Calculated properties

hydroxylated m-HfO2(001) (7.6 bridging OH nm⁻²) after exchange of 0.9 OH nm⁻² for Br, 1.05 nm² supercell / r²SCAN+rVV10 / highest occupied level of the slab's upper half (relative to vacuum) -6.99 eV / lowest unoccupied level of the slab's upper half (relative to vacuum) -2.50 eV
a (111) superlattice of perovskite SrTiO3 and SrHfO3, 1 and 3 cation planes in turn, stress-free, space group P21/c / r²SCAN+rVV10 (remark: not checked against measurements) / mean bond length of Sr 2.707 Å / shortest bond of Sr 2.523 Å / effective coordination number of Sr 9 / largest displacement of Sr from its ideal site 0.15 Å / mean bond length of Ti 1.975 Å / shortest bond of Ti 1.962 Å
gaseous 4-MeOC6H4NH2, name: 4-methoxyaniline / binary-encounter-Bethe (BEB) theory on Hartree-Fock orbitals with an ωB97M-V threshold (remark: not checked against measurements) / electron-impact ionization rate coefficient (Maxwellian electrons, kT = 2 eV) 9.1e-16 m³/s / electron-impact ionization rate coefficient (Maxwellian electrons, kT = 3 eV) 5.2e-15 m³/s / electron-impact ionization rate coefficient (Maxwellian electrons, kT = 5 eV) 2.7e-14 m³/s / electron-impact ionization rate coefficient (Maxwellian electrons, kT = 10 eV) 1.3e-13 m³/s
(2×2) phase of fcc-site O on Ir(111) at 1/4 ML coverage, surface O atom (bonded to 3 Ir, and to Zr of the adsorbate; 0.1 Å above the adsorbate-free surface's top heavy atom) beside intact adsorbed ZrCl4, 0.98 nm⁻² coverage / RPBE ΔSCF on r²SCAN+rVV10 geometries (remark: its lab check passed, but had no case like this) / core-level O 1s binding energy (from the Fermi level, calibrated to one measured line) 530.53 eV